Computed values

Cl2 Mg1 O8 (P21/c), oxygen-site fluorine (site 4 of 4), 1 out of 32 | PBEsol | net magnetic moment of the simulation cell (spin only) 1 μ_B | largest on-site spin moment 0.235 μ_B
anorpiment (arsenic trisulfide), arsenic-site silicon (site 1 of 4), 1 out of 16 | r2SCAN+D3(BJ) | net magnetic moment of the simulation cell (spin only) 0.998 μ_B | largest on-site spin moment 0.246 μ_B
Ba2LaNbO6 (C2/m), Sn substituting for Nb, 25% Sn | BEEF-vdW | net magnetic moment of the simulation cell (spin only) 1 μ_B | largest on-site spin moment 0.076 μ_B
B1 Mg1 O3 Rb1 (P213), neutral rubidium monovacancy, supercell of 24 atoms | vdW-DF | net magnetic moment of the simulation cell (spin only) 1 μ_B | largest on-site spin moment 0.106 μ_B
Cu2 Mn1 Se4 Si1 (Pmn21), silicon-site gallium, 1 out of 4 | rVV10+U | net magnetic moment of the simulation cell (spin only) 19 μ_B | largest on-site spin moment 4.502 μ_B
Bi1 Ca2 K2 Sb1 (P4mm), bismuth-site tellurium, 1 out of 4 | mTASK (remark: doubtful) | net magnetic moment of the simulation cell (spin only) 1 μ_B
Be1 Cd1 O2 (I-42d), oxygen-site nitrogen, N doping level: 3.12% | r2SCAN | net magnetic moment of the simulation cell (spin only) 1 μ_B | largest on-site spin moment 0.536 μ_B
Al3 Co1 Ni1 Rh1 (P3m1), aluminum-site indium (next to 6 Al, 3 Co, 2 Ni and 3 Rh), In doping level: 16.7% | LDA (remark: doubtful) | net magnetic moment of the simulation cell (spin only) 0.618 μ_B
Co8 Mo1 Nb2 Ta1 (Cm), neutral cobalt monovacancy (site 3 of 4), supercell of 36 atoms | PBEsol (remark: doubtful: two programs disagree under PBEsol) | net magnetic moment of the simulation cell (spin only) 0.000 μ_B
MoOCl4 (I4), P substituting for O, 1 in 4 | r2SCAN+rVV10 | net magnetic moment of the simulation cell (spin only) 1 μ_B | largest on-site spin moment 0.276 μ_B
I1 Na1 O6 Pb2 (P21/c), oxygen-site phosphorus (site 1 of 3), 1 out of 24 | r2SCAN | net magnetic moment of the simulation cell (spin only) 1 μ_B | largest on-site spin moment 0.395 μ_B
HfTiSSe3, V substituting for Ti in a sheet, 1 in 6 | r2SCAN (remark: doubtful: the moment doesn't fit the electron count, so bands are partly filled on this k-mesh) | net magnetic moment of the simulation cell (spin only) 1.425 μ_B | largest on-site spin moment 1.497 μ_B
InGaSSe, Pb substituting for Ga in a sheet, 1 in 9 | PBEsol (remark: doubtful) | net magnetic moment of the simulation cell (spin only) 0.500 μ_B | largest on-site spin moment 0.060 μ_B
Cu1 O4 Rh2 (I41/amd), oxygen-site sulfur, 1 out of 16 | HISS | net magnetic moment of the simulation cell (spin only) 4 μ_B | largest on-site spin moment 0.812 μ_B
Ga1 In3 Se4 (R3m), neutral gallium monovacancy, supercell of 32 atoms | HSE06+D3(BJ) (remark: doubtful) | net magnetic moment of the simulation cell (spin only) 0.500 μ_B | largest on-site spin moment 0.061 μ_B
Li1 Mn1 Sb1 (P4/nmm), antimony-site selenium, 1 out of 8 | SOGGA (remark: doubtful) | net magnetic moment of the simulation cell (spin only) 0.001 μ_B | largest on-site spin moment 3.863 μ_B